Simulation summary

| formula | space group | case | method | remark | result |
|---|---|---|---|---|---|
| calcium zinc aluminum silicide (CaZn$_{2}$AlSi) | I$\bar{4}$m2, tetragonal | (100) face, 4.0 Å thick film | DFT (PBEsol) | - | surface energy per unit area 1.04 J m⁻² |
| copper cadmium aluminum sulfide (CuCdAlS$_{3}$) | Cm, monoclinic | neutral aluminum-site vacancy (V$_{\mathrm{Al}}$), 36-atom supercell, referenced to the pure elements | r2SCAN+SOC | doubtful: it includes the strain energy of another functional's geometry | formation enthalpy 4.55 eV |